{"formula": "amorphous HfO₂ with 6.7×10¹⁴ OH/cm²", "case": "reaction O-H* + HfCp(OMe)3 → O-Hf(C5H5)(OMe)2* + MeOH (HfCp(OMe)3 = (cyclopentadienyl)trimethoxohafnium) at a full inhibitor layer of aniline (bound by aniline + OH* → C6H6N* + H2O; 4.2 per nm²), 1.19 nm² cell, gas at 10 Pa", "xc": "transition-state theory on HSE06-D3(BJ)//r2SCAN+rVV10", "remark": "not checked against measurements; a surface atom is drawn up, over an unknown barrier; an unconfirmed saddle; one patch of a glass that a learned potential made; with estimated vibrations", "log10 of the rate constant of the reaction from the adsorbed state in s⁻¹ (250 °C)": -15.8}
{"formula": "clean ruthenium (0001) surface", "case": "reaction Ru(tmm)(CO)3 → C7H5O3Ru* + H* (by C-H scission; Ru(tmm)(CO)3 = tricarbonyl(trimethylenemethane)ruthenium) at a full inhibitor layer of (tert-butyl)(dimethylamino)dimethylsilane (bound by SiMe2(tBu)(NMe2) → SiC8H20N* + ½ H2; 1.9 per nm²), 1.57 nm² cell, gas at 10 Pa", "xc": "transition-state theory on optB88-vdW//r2SCAN+rVV10", "remark": "not checked against measurements; an unconfirmed saddle; the inhibitors move aside, over an unknown barrier; with estimated vibrations", "Arrhenius activation energy of the reaction from the adsorbed state (250 °C) [eV]": 1.65, "log10 of the rate constant of the reaction from the adsorbed state in s⁻¹ (250 °C)": -3.5, "log10 of the reverse rate constant in s⁻¹ (250 °C)": 3.5, "log10 of the reaction probability per collision (250 °C)": -14.5}
{"formula": "α-cristobalite SiO2(101) with 4.9 NH2 per nm²", "case": "reaction N-H* + HfCp(NMe2)3 → N-Hf(C5H5)(NMe2)2* + HNMe2 (HfCp(NMe2)3 = (cyclopentadienyl)tris(dimethylamido)hafnium), 1.63 nm² cell, gas at 10 Pa", "xc": "transition-state theory on HSE06-D3(BJ)//r2SCAN+rVV10", "remark": "r2SCAN+rVV10 missed its lab check on sticking probabilities; the slab has a lower form; the surface is metastable, as it has a lower form", "log10 of the net rate per site in s⁻¹, ignoring competing reactions (150 °C)": 0.3, "log10 of the net rate per site in s⁻¹, ignoring competing reactions (250 °C)": -0.6, "log10 of the net rate per site in s⁻¹, ignoring competing reactions (350 °C)": -1.1, "log10 of the net rate per site in s⁻¹, ignoring competing reactions (450 °C)": -1.5}
{"formula": "bare W(110)", "case": "reaction Mo(C6H6)2 → C12H11Mo* + H* (by C-H scission) at a full inhibitor layer of aniline (bound by aniline → C6H6N* + ½ H2; 2.7 per nm²), less one molecule per cell,, 1.48 nm² cell, gas at 10 Pa", "xc": "transition-state theory on rev-vdW-DF2//r2SCAN+rVV10", "remark": "not checked against measurements; a by-product's leaving isn't counted; a spectator ligand has slipped on or left its metal; a structure isn't fully relaxed; an unconfirmed saddle; other bonds change too; with estimated vibrations", "log10 of the net rate per site in s⁻¹, ignoring competing reactions (150 °C)": 4.2, "log10 of the net rate per site in s⁻¹, ignoring competing reactions (250 °C)": 4.2, "log10 of the net rate per site in s⁻¹, ignoring competing reactions (350 °C)": 4.1}
{"formula": "bare Cu(111)", "case": "reaction Ru(tmm)(CO)3 → Ru(tmm)(CO)2* + CO* (Ru(tmm)(CO)3 = tricarbonyl(trimethylenemethane)ruthenium) at a full inhibitor layer of CF3COOH (bound by CF3COOH → C2O2F3* + ½ H2; 6.1 per nm²), less one molecule per cell,, 1.48 nm² cell, gas at 10 Pa", "xc": "transition-state theory on optB88-vdW//r2SCAN+rVV10", "remark": "not checked against measurements; a surface atom is drawn up, over an unknown barrier; an unconfirmed saddle; the inhibitors move aside, over an unknown barrier; with estimated vibrations", "log10 of the rate constant of the reaction from the adsorbed state in s⁻¹ (250 °C)": -5.7}
{"formula": "bare (100) face of TiN", "case": "reaction [C2H5S]* + Ru(tmm)(CO)3 → [C2H5S]Ru(tmm)(CO)2* + CO (Ru(tmm)(CO)3 = tricarbonyl(trimethylenemethane)ruthenium) at a full inhibitor layer of diethyl sulfide (bound by Et2S → C2H5S* + C2H5*; 2.2 per nm²), 1.78 nm² cell, gas at 10 Pa", "xc": "transition-state theory on r2SCAN+rVV10", "remark": "not checked against measurements; a higher saddle may lie on the way; an unconfirmed saddle; with estimated vibrations", "Arrhenius activation energy of the reaction from the adsorbed state (250 °C) [eV]": 1.82, "log10 of the prefactor of the reaction from the adsorbed state in s⁻¹ (250 °C)": 13.1, "log10 of the rate constant of the reaction from the adsorbed state in s⁻¹ (250 °C)": -4.5, "log10 of the reaction probability per collision (250 °C)": -14.9}